First-principles data

- CaF2 (Fm-3m, no. 225), F-site Se: HSE06 hybrid DFT nearest-neighbour Se–Ca distance, charge state 0 2.64 Å, Se displacement from the ideal lattice site, charge state 0 0.02 Å, nearest-neighbour Se–Ca distance, charge state -1 2.58 Å, Se displacement from the ideal lattice site, charge state -1 0.01 Å